Computed values

Formula  Space group  Case  Method  Remark  Result  lab value
AlPt2Mg  #123  +0.5% uniaxial strain parallel to [001]  PET-OMAD-S (machine-learned potential)  -  mean atomic volume 15 Å^3/atom  -
Sn2SbTe2Se  #6  -  rVV10  -  bulk modulus B0 23 GPa  -
Sn2ZnNiU2  #187  -  PBEsol  -  total magnetic moment per atom 0.8 μ_B/atom  -
vanadium(IV) oxide  #58  in the unit cell of MnO2  LDA+U  -  total magnetic moment per atom 0.3 μ_B/atom  -
Cs2H2Te  #15  biaxially strained by +2% in the (010) plane  PBEsol  doubtful  directional harmonic mean hole mass ⟨1/mh*⟩⁻¹ 1.731 m₀  -
Cr3Se4  R-3  -  r2SCAN  -  density 5.902 g/cm³; mean NN distance 2.404 Å; lattice constant a 9.300 Å; c-axis lattice parameter 10.63 Å; avg. NN distance at the Cr site (9 neighbors) 2.465 Å  Cr3Se4 (monoclinic, NiAs-related, C2/m): density 5.818 g/cm³ (X-ray density, X-ray diffraction)
Y2AuMg  Fm-3m  on the lattice of Y2AuZn  r2SCAN  -  density of electronic states g(E) within roughly 0.2 eV on either side of the Fermi level 0.659 states/eV per atom; mean magnitude of the group velocity on the Fermi surface 4.234 10⁵ m/s; GH 33.72 GPa; VRH-averaged elastic modulus E 89.81 GPa; C11 115.2 GPa; C12 75.77 GPa  -
CdSiP2  I-42d  -  MS1  -  mean atomic volume 21 Å^3/atom  -
Cu4Pt3  #160  at 6 gigapascals  r2SCAN  -  relative volume variation -2.673 %  -
KAuH3  I4/mmm  -  GW (G0W0@r2SCAN)  -  computed minimum direct energy gap 2.986 eV  -
CdSr5  #123  -  r2SCAN  -  mean atomic volume 48 Å^3/atom  -
Pt3Fe5  #119  at 1.5 gigapascals  MEAM (force field)  -  mean atomic volume 13 Å^3/atom  -